Simulation summary

formula & space group & system & functional & result & observed \\
\hline
B4 MgSe & - & - & MN12-SX & calculated smallest direct gap 3.711 eV & MgSe (zincblende, F-43m): band gap = 4.0 eV \\
Cu2CdSnSeTe3 & Cm & -3% uniaxial strain along [010] & DFT-r2SCAN & density of states within about 0.2 eV of the Fermi level 0.033 states/eV per atom; energy relative to the unstrained cell 5.008 meV/atom; uniaxial stress, positive in tension -1.861 GPa & - \\